Within TASK, substitutional Mg on an Ga site near the amorphous Al2O3/amorphous InGaZnO4 interface (0.2 Å from interface 2 in a-InGaZnO4, coordinated by 5 O) (remark: one site in one model; a metastable level in HSE06; the glass itself may hold the carrier; involves a charge at which the stack's own anions bond to each other; the same calculation in HSE06 missed its lab check) is found to have a +1/0 CTL referenced to the VBM of amorphous InGaZnO4 of 0.57 eV.
substitutional In on an Si site near the amorphous SiO2/amorphous InGaZnO4 interface (5.8 Å from interface 2 in a-SiO2, coordinated by 4 O) was studied in DFT (r2SCAN) (remark: one site in one model; a metastable level in HSE06; involves a charge at which the stack's own anions bond to each other; not converged with the cell's size; the same calculation in HSE06 missed its lab check), where its +1/0 CTL referenced to the VBM of amorphous InGaZnO4 equals 1.02 eV.
Within TASK, O-site C with added H close to the a-HfO2/a-InGaZnO4 interface (3.1 Å into the a-InGaZnO4 from interface 1) (remark: one site in one model; one charge is only metastable; the passivant doesn't stay bonded at the defect; includes a wider rearrangement of the stack; an unsure charge correction; its depth differs with its charge; the same calculation in HSE06 missed its lab check) is found to have a +7/+6 CTL referenced to the VBM of amorphous InGaZnO4 of 5.46 eV.